Computed values

Task: estimate the DD-PBE0 on HSE06 geometries result for the iron-vacancy pair (FeGa–VN) in wurtzite gallium(III) nitride in P6₃mc (charge +2, spin 2, about Cs symmetry, nucleus: Ga with 4 N at 1.94 to 1.96 Å, 3.09 Å from the atom with the most spin, mean of 2 alike).
Answer: nuclear quadrupole coupling constant (NQCC) of gallium-69 4.74 MHz and spin density integrated over the atom's Voronoi cell 0.009 electrons

Task: estimate the rev-vdW-DF2//r2SCAN+rVV10 result for the removal of one surface atom as AgCl(g) on Cl/Ag(111) with 10.4 Cl atoms nm⁻² adsorbed on the originally clean surface (0.86 nm^2 surface supercell) (remark: not checked against measurements; a rebuilt layer, which a real surface needn't reach; an upper bound).
Answer: E_rem, lowest value among the sites found, any ligands sourced from the surface 1.89 eV

Q: What does HISS give for the platinum-sodium pair (Pt_Si–Naᵢ) in diamond cubic silicon (net magnetization 0 μB (q = +1), 1 μB (q = 0)) (remark: the spin is unsure; the carrier changes its orbital on the way; from an extrapolated curve; such barriers missed their lab check, and real ones can be far lower)?
A: The electron capture barrier Eb (classical, CCD, initial charge state q = +1) is 0.85 eV.

Q: What does a collision-limit estimate on PBE0-D3(BJ) give for the gas-phase reaction TaCl5(NMe3) → TaCl5 + NMe3 (remark: not checked against measurements)?
A: The log10 of an upper bound on the high-pressure rate constant in s⁻¹ at 200 °C is 8.2, the log10 of an upper bound on the high-pressure rate constant in s⁻¹ at 300 °C is 10.0 and the log10 of an upper bound on the high-pressure rate constant in s⁻¹ at 400 °C is 11.2.

Q: What does HSE06 on r2SCAN geometries give for an O atom (bonded to 2 In and 2 Zn; 3.70 Å from the defect) at an O vacancy holding one H (charge +1; as H on metal; the missing O was bonded to 2 In and 2 Zn; nearest metals In at 2.0 Å, Zn at 2.2 Å, In at 2.2 Å, Zn at 2.3 Å and Ga at 3.4 Å) in low-density a-InGaZnO₄ (ρ = 5.24 g/cm³) (remark: such values missed their lab check; a learned potential made the glass)?
A: The ¹⁷O NMR quadrupolar coupling parameter C_Q is 2.68 MHz.

Q: What does rev-vdW-DF2 give for SiI₂CH₃* → SiICH₃* + I* on Cu(111) (remark: not checked against measurements)?
A: The ΔE_rxn (species adsorbed separately) is 0.64 eV.

Task: estimate the rev-vdW-DF2 result for AlH(Me-amd) on Ir(111) (Me-amd: N,N'-dimethylacetamidinate) (remark: a bond is so stretched that an adsorbate may be little more than its pieces).
Answer: smallest bond length between Al of the adsorbate and Ir of the surface 2.50 Å, smallest bond length between H of the adsorbate and Ir of the surface 1.63 Å, Al–N bond distance in the adsorbate 1.92 Å, r_max(C–N), adsorbate-internal bonds 1.45 Å, Al–C bond distance in the adsorbate 2.34 Å and intramolecular C–C bond length of the adsorbed species 1.49 Å

Task: estimate the DFT (r2SCAN) result for C at the coincidence interface of Cu(111) with β-Si3N4(0001) (one solute atom per 0.50 nm², matched at 9:1 surface cells, rotated by 0°, Si3N4 strained by -0.3% and -0.3%) (remark: this method missed its lab check; an idealized interface, with no sites tried inside the Si3N4; the conductor would break within itself first; the fracture surfaces are metastable; includes a transfer of charge that parted faces wouldn't have).
Answer: Rice-Wang embrittlement energy per solute atom, signed negative for embrittlers and positive for cohesion enhancers, solute ending up on the Si₃N₄ fracture surface -0.34 eV and ΔW_sep (solute on the Si₃N₄ fracture surface) -0.11 J m⁻²

Task: estimate the hybrid DFT (HSE06) result for interstitial H in amorphous In-Ga-Zn oxide (In:Ga:Zn = 3:1:2) (mean over 9 sites with 2 In + 1 Zn around the hydroxyl's O, Fermi level at the conduction band minimum, against ½H2) (remark: a learned potential made the glass; not checked against measurements).
Answer: E_form, charge state +1 -0.94 eV

Task: estimate the r2SCAN+rVV10 result for the reaction [C2H5O]* + Hf(NMe2)4 → NMe2* + [C2H5O]Hf(NMe2)3 (Hf(NMe2)4 = tetrakis(dimethylamido)hafnium) at a full inhibitor layer of ethanol (bound by EtOH → C2H5O* + ½ H2; 5.7 per nm²), less one molecule per cell, on bare Ru(0001) (1.57 nm² cell) (remark: not checked against measurements; the separated products may be too high).
Answer: energy of the separated products relative to the separated reactants 0.11 eV

Task: estimate the r2SCAN with semicore states result for an O atom (bonded to 2 In, 1 Ga and 1 Zn at 1.82 to 2.25 Å) in amorphous indium gallium zinc oxide with an atomic ratio of In:Ga:Zn = 4:2:3 (defect-free quenched configuration #2) (remark: such values missed their lab check; a learned potential made the glass).
Answer: ¹⁷O NMR quadrupolar coupling parameter C_Q -2.58 MHz

Q: What does HSE06-D3(BJ)//r2SCAN+rVV10 give for the reaction O-H* + Hf(MeCp)2Me(OMe) → O-Hf(MeCp)2Me* + MeOH (Hf(MeCp)2Me(OMe) = methoxo(methyl)bis(methylcyclopentadienyl)hafnium) at a full inhibitor layer of bis(dimethylamino)dimethylsilane (bound by SiMe2(NMe2)2 + H* → SiC4H12N* + C2H7N; 2.1 per nm²) on amorphous SiO₂ surface with an OH density of 4.1 nm⁻² (simulation cell cross-section 1.45 nm²) (remark: not checked against measurements; one patch of a glass that a learned potential made; the slab has a lower form)?
A: The transition-state energy referenced to the reactants at infinite separation is 0.65 eV, the activation barrier relative to the adsorbed state is 1.66 eV, the change in transition-state energy due to the inhibitor (inhibited − uninhibited, most favorable site on each) is 1.59 eV, the ΔE_rxn (separated reactants → adsorbed products) is 0.65 eV and the energy of the separated products relative to the separated reactants is 0.77 eV.

Task: estimate the B2GP-PLYP-D3(BJ)//ωB97X-D3(BJ) result for gaseous SnF4(AsH3) (name: (arsine)tetrafluorotin) (remark: not checked against measurements).
Answer: vertical ionization potential 11.74 eV, adiabatic IP (cation fragments into a weakly bound complex) 9.76 eV, vertical first electron affinity 0.86 eV, AEA to a weakly bound anionic complex of fragments 2.13 eV and anion vertical detachment energy (anion consists of loosely bound fragments) 4.13 eV

Task: estimate the r2SCAN+rVV10 result for the reaction [C2H3O2]* + Ta(NMe2)5 → NMe2* + [C2H3O2]Ta(NMe2)4* (Ta(NMe2)5 = pentakis(dimethylamido)tantalum) at a full inhibitor layer of acetic acid (bound by AcOH → C2H3O2* + ½ H2; 7.4 per nm²), less one molecule per cell, on bare W(110) (1.48 nm² cell) (remark: not checked against measurements; from a constrained structure, not a true saddle).
Answer: transition-state energy referenced to the reactants at infinite separation 7.57 eV and activation barrier relative to the adsorbed state 8.18 eV

Task: estimate the PBE0-D3(BJ)//ωB97X-D3(BJ) result for the gas-phase dissociative ionization e⁻ + HfCl2Br → HfCl2 + Br⁺ + 2 e⁻ (remark: not checked against measurements).
Answer: 0 K thermochemical threshold energy 16.32 eV

Task: estimate the harmonic transition-state theory on optB88-vdW//rev-vdW-DF2 result for MoF₅* → MoF₄* + F* on Mo(321) (remark: the same calculation in rev-vdW-DF2 missed its lab check on barriers; it probably has a faster way to split).
Answer: log10 kf(200 °C) in s⁻¹ 12.5, log10 kf(300 °C) in s⁻¹ 12.5, log10 kf(400 °C) in s⁻¹ 12.5, log10 kb (s⁻¹ per site, unit coverages) at 300 °C -0.3 and reactive sticking coefficient at 300 °C (log10) 0.0

Q: What does ωB97X-D3(BJ) give for gaseous 4-NCC6H4NH2⁺ (doublet, cation of: 4-aminobenzonitrile)?
A: The zero-point energy correction is 3.188 eV.

Q: What does r2SCAN+rVV10 give for Te on Se's site in free-standing monolayer 1T-SnSe2?
A: The stable charge state at midgap Fermi level is 0.00 e.

Q: What does DFT (r2SCAN) give for an O atom (bonded to 4 In; 3.12 Å from the defect) at an O vacancy holding one H (charge -1; as H on metal; the missing O was bonded to 4 In; nearest metals Ga at 1.7 Å, In at 1.7 Å, In at 1.8 Å, In at 3.2 Å and Zn at 3.6 Å) in amorphous indium gallium zinc oxide with an atomic ratio of In:Ga:Zn = 4:1:1 (remark: not checked against measurements; a learned potential made the glass; it may ionize in a larger cell; metals trap two of the electrons, and in HSE06 such forms are almost never as stable as charge +1; without the cell's charged background, about 0.2 eV higher per unit of positive charge; with the core hole its sign may differ)?
A: The O 1s binding energy shift in the initial-state approximation, relative to the O mean in the pristine film is 0.15 eV and the initial-state O 1s core-level binding energy shift relative to the same atom in the defect-free structure is 0.28 eV.

Task: estimate the harmonic transition-state theory on RPBE//rev-vdW-DF2 result for the reaction tmeda* → CH3N(CH2)CH2CH2N(CH3)CH3* + H* on Al/Ni-terminated NiAl(110) (tmeda: tetramethylethylenediamine) (remark: the reactant is unbound in this method, so this means little).
Answer: log10 kf(200 °C) in s⁻¹ -1.2, log10 kf(300 °C) in s⁻¹ 1.2 and log10 kf(400 °C) in s⁻¹ 3.0

Q: What does r2SCAN with a full core hole give for the O atom (of those within 4 Å) whose 1s level changes most at an O vacancy (charge 0) in amorphous ternary oxide containing indium and zinc in a mole ratio of 1 to 1 (remark: such values missed their lab check; a learned potential made the glass; some sites may ionize in a larger cell; some sites aren't minima in HSE06; some sites include a lasting rearrangement of the glass)?
A: The O K-edge XANES onset energy shift with respect to the same atom in the defect-free host, 15-site average is -0.26 eV, the lowest value over 15 sites of the oxygen K-edge X-ray absorption onset shift, referenced to the same atom without the defect is -0.74 eV, the ΔE_onset (O K-edge XAS, same atom with defect minus without, max over 15 sites) is 0.33 eV, the variability (1 SD) of the O K-edge absorption threshold shift across 15 sites is 0.29 eV, the mean shift of the O K-edge absorption onset for the 5 sites coordinated by 2 In and 2 Zn, relative to the same atom in the defect-free structure is -0.38 eV and the mean shift of the O K-edge absorption onset for the 5 sites coordinated by 1 In and 3 Zn, relative to the same atom in the defect-free structure is 0.02 eV.

Task: estimate the PBE0-D3(BJ)//ωB97X-D3(BJ) result for the gas-phase dissociative ionization e⁻ + Nb(NtBu)Br3 → NbBr3⁺ + NtBu + 2 e⁻ (remark: not checked against measurements).
Answer: 0 K thermochemical threshold energy 13.26 eV

Task: estimate the HSE06 (partly with r2SCAN force constants) + T-matrix and Boltzmann transport result for P on Be's site in wurtzite BeO in P63mc (charge +3, no free-carrier scattering, 1e20 defects/cm³, averaged over directions) (remark: the same calculation in r2SCAN missed its lab check on dopants that give free carriers; from a small supercell, whose images affect the defect strongly; the force constants are rough).
Answer: lattice thermal conductivity at 300 K with defect scattering from the mass difference only 236 W/mK

Q: What does optB88-vdW//rev-vdW-DF2 give for the reaction CHNC(CH3)NC* + O* → CNC(CH3)NC* + OH* on Co(0001) (remark: not checked against measurements)?
A: The ΔE_rxn (species adsorbed separately) is -0.24 eV.

Task: estimate the r2SCAN+rVV10 result for the reaction Ta-N + H2O → Ta-OH + H-N of one molecule with one Ta-N bond in amorphous Ta3N5 (at one 1.91 Å bond picked as typical, with the attacked Ta bonded to 4 N, and the leaving N to 3 Ta at angles of 109° and 133° to the bond) (remark: this method missed its lab check on reaction energies; a learned potential made the glass; other bonds change too; the search is unsure in glasses with a metal; the molecule splits at another bond first; the attacked bond doesn't fully break).
Answer: reaction energy ΔE referenced to the isolated molecule and the bare glass, negative if favorable -1.42 eV

Task: estimate the binary-encounter-Bethe (BEB) theory on Hartree-Fock orbitals with an ωB97M-V threshold result for gaseous CF3OH (name: trifluoromethanol) (remark: not checked against measurements).
Answer: total cross section for ionization by electron impact at 200 eV 5.43 Å², total cross section for ionization by electron impact at 500 eV 3.67 Å² and total cross section for ionization by electron impact at 1000 eV 2.36 Å²

Q: What does PBE0-D3(BJ)/SMD//B3LYP-D4 give for Si–N bond rupture upon HCl attack on the silicon nitride model compound Si(NHSiH₃)₃-NH₂ in aqueous media (1 M pre-complexed etchant, +3 explicit H2O, associative route) (remark: this method missed its lab check; ωB97M-V's Si-N barriers are far below those from measured etch rates)?
A: The Gibbs free energy barrier at 25 °C (largest rise from the reactants or any preceding minimum) is 64.8 kJ mol⁻¹ and the log10 of the per-bond transition state theory rate in s⁻¹ at 25 °C with 1 M preformed etchant complex is 1.4.

Q: What does ωB97X-D3(BJ) give for gaseous WHCl3⁺ (doublet, cation of: trichlorohydridotungsten)?
A: The zero-point energy correction is 0.306 eV, the harmonic wavenumber of the lowest-frequency vibration is 65 cm^-1 and the maximum harmonic wavenumber ν̃_max is 2177 cm^-1.

Q: What does r2SCAN+rVV10 give for Si(nPr)(OMe)3 adsorbed on bare α-MoO3(010) (coverage 0.77 per nm², reacted: split into SiC3H9O3 (on Mo and O) and C3H7O (with O from the surface, unbound), 1 Si-C bond opened) (remark: not checked against measurements; other products may be lower)?
A: The reactive chemisorption energy, gas-phase reference (negative = exothermic) is -1.33 eV.

Task: estimate the r2SCAN with HSE06 band edges result for the carbon interstitial (Cᵢ) in triclinic ordered Hf₀.₅Zr₀.₅O₂ in P1̄ (ordered alloy) (remark: a lower state may be missing; a charge may not be stable; such peaks were too low in GaN).
Answer: peak emission energy Eem for hole capture at charge +1 (if radiative) 1.85 eV

Task: estimate the r2SCAN+rVV10//rev-vdW-DF2 result for the reaction (Cp)* → cyclo[CCHCHCHCH]* + H* on Al-terminated γ-TiAl(110) (remark: the same calculation in rev-vdW-DF2 missed its lab check; the slab's lower magnetic state isn't used).
Answer: activation energy from the adsorbed reactant 1.05 eV

Q: What does hybrid DFT (HSE06) give for phosphorus incorporated on the indium sublattice (PIn) in zinc-blende indium(III) arsenide (remark: this charge state isn't settled)?
A: The nearest-neighbor P-As distance (charge state +2) is 2.40 Å and the magnitude of the P displacement from its lattice site for defect charge +2 is 0.01 Å.